Calculated properties

| Compound | Space group | Functional | Remark | Magnetic moment per atom [μB per atom] |
|---|---|---|---|---|
| tetragonal intermetallic Cr7Sn | I4/mmm, No. 139 | SOGGA | doubtful | 0.23 |